Calculated properties

interstitial O near the a-HfO₂/a-In₂O₃ interface, interface 2, 2.9 Å into a-In₂O₃, charge +1: bonded to 1 Hf + 2 In, charge -2: bonded to 4 In
functional: TASK
remark: one site in one model; shallow levels aren't counted; a stable charge may be missing; the defect moves or rebonds away from this site; a charge may be bound only by the small cell
preferred charge state for a Fermi level at the valence band top of amorphous In₂O₃: 1 e
stable defect charge for the Fermi level at the bottom of the conduction band of amorphous In₂O₃: -2 e